{"compound": "TaMoTe4", "space_group": "P-6m2", "method": "DFT (LDA)", "electronic density of states near the Fermi level (within about 0.2 eV) [states/eV per atom]": 0.549}
{"compound": "SnPb3O4", "space_group": "Pm, No. 6", "system": "+2% biaxial strain in the (001) plane", "method": "rev-vdW-DF2", "remark": "doubtful", "directionally averaged hole effective mass (harmonic mean) [mₑ]": 1.049}